Simulation summary

1. antifluorite Rb2Se (Fm-3m), (110) facet, t_film = 5.7 Å: PBE+D3 (remark: doubtful: it includes the strain energy of another functional's geometry) surface energy 0.29 J m-2
2. trigonal AsB4N2P (P3m1), (11-20) facet, t_film = 7.4 Å: SevenNet-0 (machine-learned potential) (remark: doubtful: the cells may differ in a second way, such as a distortion that only some of them made, so their differences needn't come from the stated change) surface energy -0.28 J m-2
3. Ruddlesden-Popper Ba2O4Sn, (001) facet, t_film = 19.8 Å: rigid-ion Morse (force field) surface energy 0.62 J m-2
4. cubic NaLiSe (sodium lithium selenide) (F-43m), (110) facet, t_film = 13.8 Å: DFT (LDA) (remark: doubtful: it includes the strain energy of another functional's geometry) surface energy 0.48 J m-2
5. m-O2Zr, (001) facet, t_film = 5.2 Å: DFT (LDA) surface energy 1.61 J m-2 [experiment: O2Zr (monoclinic, P21/c): mean surface energy 2.9 J/m² (surface enthalpy, hydrated surface, averaged over facets, calorimetry on nanoparticles)]
6. tetragonal ordered YSc0.5In0.5N2 (I-4m2), (100) facet, t_film = 9.6 Å: DFT-r2SCAN surface energy 1.03 J m-2
7. B20 RuGe (P213), (001) surface, 4.8 Å film: DFT (LDA) (remark: doubtful: it includes the strain energy of another functional's geometry) surface energy 1.65 J m-2
8. monoclinic ordered LiCl0.75Br0.25 (C2/m), (010) facet, t_film = 5.5 Å: PET-OMat-S (machine-learned potential) surface energy 0.33 J m-2
9. trigonal HgMnSeTe (P3m1), (11-20) facet, t_film = 6.6 Å: DFT (LDA) (remark: not the ground state; doubtful: it includes the strain energy of another functional's geometry) surface energy 0.37 J m-2
10. trigonal intermetallic Co2Al (P-3m1), (11-20) facet, t_film = 4.0 Å: EAM (force field) surface energy 1.46 J m-2
11. SnSiO4 (P21212), (010) surface, 7.4 Å film: WC (remark: doubtful: it includes the strain energy of another functional's geometry) surface energy 1.39 J m-2
12. orthorhombic Ta2O5 (tantalum oxide) (Cmmm), (010) facet, t_film = 6.5 Å: DFT-r2SCAN surface energy 0.82 J m-2
13. cubic K2SiF6 (Fm-3m), (110) surface, 8.6 Å film: r²SCAN+D4 (remark: doubtful: it includes the strain energy of another functional's geometry) surface energy 0.28 J m-2
14. tetragonal ordered Hf0.5Ti0.5N (P4/mmm), (110) facet, t_film = 8.8 Å: BLYP (remark: doubtful: it includes the strain energy of another functional's geometry) surface energy 0.93 J m-2
15. rhombohedral ordered Sc0.75Al0.25N (R-3m), (11-20) facet, t_film = 6.2 Å: PET-MAD-S 1.6 (machine-learned potential) surface energy 2.68 J m-2
16. orthorhombic intermetallic MnFePdNi (Pmm2), (110) facet, t_film = 6.4 Å: DFT (LDA) (remark: doubtful: it includes the strain energy of another functional's geometry) surface energy 2.34 J m-2
17. cubic intermetallic Li3Cd (Fm-3m), (110) facet, t_film = 9.3 Å: PET-OMAD-S (machine-learned potential) surface energy 0.55 J m-2
18. tetragonal intermetallic CaIn (I4/mmm), (100) facet, t_film = 3.6 Å: DFT-PBEsol surface energy 0.97 J m-2
19. HfZrC2 (P4/mmm), (110) surface, 9.3 Å film: DFT-PBEsol surface energy 1.91 J m-2
20. rocksalt CdSe, (110) facet, t_film = 12.0 Å: DFT-PBEsol surface energy 0.55 J m-2
21. TiTaAl4 (P2/m), (100) surface, 6.0 Å film: DFT-r2SCAN (remark: doubtful: it includes the strain energy of another functional's geometry) surface energy 1.87 J m-2
22. hexagonal close-packed Re, (11-20) facet, t_film = 4.1 Å: PET-MAD-S 1.6 (machine-learned potential) surface energy 3.46 J m-2
23. B1 FNa, (001) facet, t_film = 6.9 Å: revPBE+D3(BJ) surface energy 0.59 J m-2
24. rhombohedral ordered Ga0.6Al0.4P0.6As0.4 (R3m), (11-20) facet, t_film = 5.8 Å: PET-OMat-S (machine-learned potential) surface energy 0.75 J m-2
25. theta-Al2Cu, (101) facet, t_film = 7.6 Å: DFT-PBEsol (remark: doubtful: it includes the strain energy of another functional's geometry) surface energy 1.47 J m-2
26. trigonal Cd2HgS2Te (P3m1), (11-20) facet, t_film = 4.3 Å: PET-MAD-S 1.6 (machine-learned potential) surface energy 0.22 J m-2
27. rhombohedral AlBiO3 (aluminum bismuth oxide) (R-3), (11-20) facet, t_film = 10.1 Å: DFT-r2SCAN surface energy 0.86 J m-2
28. HfSiC2 (P63mc), (11-20) surface, 8.3 Å film: DFT-PBE surface energy 1.23 J m-2
29. tetragonal intermetallic RuCuAl2 (P4/mmm), (110) facet, t_film = 8.7 Å: DFT-PBEsol (remark: doubtful: it includes the strain energy of another functional's geometry) surface energy 1.88 J m-2
30. Si2CGe (R3m), (11-20) surface, 3.4 Å film: PBE+D3(BJ) (remark: doubtful: it includes the strain energy of another functional's geometry) surface energy 0.62 J m-2
31. delta′-NNb, (11-20) facet, t_film = 7.4 Å: DFT-PBE (remark: doubtful: it includes the strain energy of another functional's geometry) surface energy 2.68 J m-2
32. tetragonal Ca2Sb (calcium antimonide) (I4/mmm), (100) facet, t_film = 4.7 Å: DFT-PBEsol surface energy 0.56 J m-2